1. Bi<sub>3</sub>O<sub>4</sub>Cl [I23, #197]: r2SCAN K<sub>0</sub> 43 GPa
2. LiSr4B3N6 [Im-3m]: r2SCAN K<sub>0</sub> 79 GPa
3. VMg<sub>3</sub>S<sub>4</sub> [R-3m, #166]: r2SCAN+rVV10 K<sub>0</sub> 87 GPa
4. VRb<sub>2</sub>CsSe<sub>3</sub>S [Pnma, #62]: r2SCAN+rVV10 K<sub>0</sub> 19 GPa
5. Ga<sub>3</sub>In<sub>8</sub>Ni<sub>9</sub>Rb<sub>2</sub> [R-3m, #166]: r2SCAN+rVV10 K<sub>0</sub> 44 GPa
6. K<sub>2</sub>N<sub>2</sub>O<sub>5</sub> [P1, #1]: r2SCAN K<sub>0</sub> 16 GPa
7. Ir<sub>3</sub>TiPb<sub>4</sub>O<sub>14</sub> [R-3m, #166]: r2SCAN K<sub>0</sub> 167 GPa
8. Ga<sub>3</sub>CuLa<sub>2</sub> [P6/mmm, #191]: r2SCAN K<sub>0</sub> 71 GPa